r²SCAN gives Cr3Mn5Ti4 (Amm2) a resistivity times mean free path along worst axis of 47.6 ×10⁻¹⁶ Ω m².
r²SCAN predicts that Ag2Au3F6 (R-3c) has an interband ε2 (3 eV) of 2.2 and an interband ε2 (5 eV) of 3.4.
r²SCAN+rVV10 predicts that C28H18Eu2N4O16S2 (P-1) has a log moment slope with log volume of 0.17 and a hydrostatic bulk modulus of 22.8 GPa.
r²SCAN predicts that the Mössbauer hyperfine parameters of 119Sn in Mg6Sn2Sr (P4/mmm) has an isomer shift against CaSnO3 or SnO2 (Sn) of 2.05 mm/s, a quadrupole splitting (Sn) of -1.35 mm/s, a field gradient Vzz (Sn) of 16.3 ×10²¹ V/m² and a field gradient's asymmetry (Sn) of 0.00.
r²SCAN+rVV10 gives SSb4Y5 (I4/m) a band centre from the Fermi level (filled shells, S 3p) of -4.79 eV.
r²SCAN predicts that Ti2Ni2Ga (Immm) has a nearest neighbours (Ni–Ni) of 2.28 Å, a nearest neighbours (Ni–Ga) of 2.38 Å and a nearest neighbours (Ti–Ni) of 2.48 Å.
r²SCAN gives troilite (iron(II) sulfide) a hole mass (in the ab plane) of 7.6 m_e and a hole mass (along c) of 3.7 m_e.
r²SCAN predicts that CSc2Se (R-3m) has an interband ε2 (0.5 eV) of 0.02, an interband ε2 (0.75 eV) of 0.22, an interband ε2 (1 eV) of 3.9, an interband ε2 (1.25 eV) of 6.1, an interband ε2 (1.5 eV) of 7.4 and an interband ε2 (2 eV) of 11.
r²SCAN+U shifted to the HSE06 gap predicts that F6MnNi (R-3) has a refractive index at 589 nm (across c) of 1.78 and a refractive index at 589 nm (along c) of 1.81.
r²SCAN predicts that AgInLa (P-6m2) has an interband ε2 (3 eV) of 8.4 and an interband ε2 (5 eV) of 5.2.
r²SCAN gives Bi2ClHoO4 (P4/mmm) a bulk modulus of 79 GPa.
r²SCAN predicts that Au2Mg5Y (Immm) has a states at the Fermi level per eV per atom of its element (Y 4d) of 1.17 and a states at the Fermi level per eV per atom of its element (Au 5d) of 0.051.